DFT results

| crystal | space group | system | theory | remark | E_f [eV] |
|---|---|---|---|---|---|
| tetragonal Ga2Au2Ba | P4/nmm | neutral v_Ba defect, 40 atoms per supercell, pure elements as reference | SevenNet-l3i5 (machine-learned potential) | - | 2.7 |
| tetragonal ordered Sc0.625Al0.375N | P4mm | neutral v_Sc defect (site 3 of 4), 32 atoms per supercell, pure elements as reference | SevenNet-l3i5 (machine-learned potential) | - | 8.2 |
| monoclinic HgCd4MgTe6 | Cm | neutral v_Te defect (site 6 of 6), 36 atoms per supercell, pure elements as reference | HSE06 | doubtful: it includes the strain energy of another functional's geometry | 2.2 |
| rhombohedral IrSc3O6 | R-3 | neutral v_Sc defect, 40 atoms per supercell, pure elements as reference | SevenNet-l3i5 (machine-learned potential) | - | 6.8 |
| tetragonal NbTaHfC3 | P4mm | neutral v_C defect (next to 1 Hf, 4 Nb and 1 Ta), 48 atoms per supercell, pure elements as reference | PBEsol | - | 0.5 |
| tetragonal CoLaMg2Ba | P4/mmm | neutral La_Mg defect, 30 atoms per supercell, pure elements as reference | r2SCAN | - | 0.5 |
| Ca2PdAu3In2 | P3m1 | neutral Au vacancy (next to 3 Au, 4 Ca, 3 In and 1 Pd), 32-atom cell, from the pure elements | r2SCAN | - | 1.1 |
| Y6TaNbO14 | C2/m | neutral Y vacancy (site 3 of 3), 44-atom cell, from the pure elements | MACE-MPA-0 (machine-learned potential) | - | 11.3 |
| tetragonal Ru2ScGe2 | I4/mmm | neutral Ge_i defect, 25 atoms per supercell, pure elements as reference | HSE06 | doubtful: it includes the strain energy of another functional's geometry | 1.7 |
| orthorhombic AgAu2 | Pnma | neutral Ag_Au defect (site 2 of 2), supercell size: 24 atoms, chemical potential limit: Au-rich | PBEsol | - | 0.1 |
| triclinic Rh5Ir5Fe2 | P-1 | neutral Ir_Rh defect (next to 2 Fe, 8 Ir and 2 Rh), 36 atoms per supercell, pure elements as reference | r2SCAN | not the ground state; doubtful: it includes the strain energy of another functional's geometry | 0.1 |
| monoclinic ordered Sn0.8Ge0.2Te | C2/m | neutral Li_i defect, 30 atoms per supercell, pure elements as reference | rSCAN | doubtful: it includes the strain energy of another functional's geometry | -0.3 |
| monoclinic InZnSr6 | C2/m | neutral Sr_In defect, 32 atoms per supercell, pure elements as reference | BEEF-vdW | doubtful: it includes the strain energy of another functional's geometry | 1.9 |
| orthorhombic GaCuPdO4 | Imma | neutral Cu_Pd defect, 28 atoms per supercell, pure elements as reference | r2SCAN | - | -0.4 |
| tetragonal ordered ZnSn0.5Si0.5N2 | I-4 | neutral v_Sn defect, 40 atoms per supercell, pure elements as reference | r2SCAN | - | 6.7 |
| monoclinic GaLaSe2 | C2 | neutral v_La defect, 32 atoms per supercell, pure elements as reference | HSE06 | doubtful: it includes the strain energy of another functional's geometry | 6.0 |